DFT results

We ran r2SCAN+rVV10 on the band of the symmetric stretch of H bonded to B and Si (mixed with the antisymmetric stretch of H bonded to B and Si; one mode per cell) at the reacting site after the step B2H6(g) → BH3* + BH3(g) (at the two atoms of one dimer (bare Si and bare Si)) on otherwise H-terminated Si(001)-2×1 (2.4 nm² surface cell) (remark: the product may have lower forms) and found that its harmonic frequency is 1730 cm-1 and its harmonic vibrational frequency upon H-to-D isotopic substitution is 1245 cm-1.
When C on Si's site next to interstitial H in α-quartz SiO2 (space group P3221) (charge -1, C1 symmetry, local vibrational mode: the 6th highest of 6, in a phonon gap) is calculated with r²SCAN (remark: its lab check passed, but had no case like this), the harmonic vibrational frequency is 927 cm-1, the harmonic wavenumber with deuterium substituted for the hydrogen atom of the defect is 900 cm-1 and the harmonic vibrational wavenumber after ¹²C → ¹³C isotopic substitution of the defect's C is 911 cm-1.